According to r²SCAN+rVV10, a (100)-oriented TlTeF5 surface [Pnma, #62] has an ionization energy of 7.5 eV.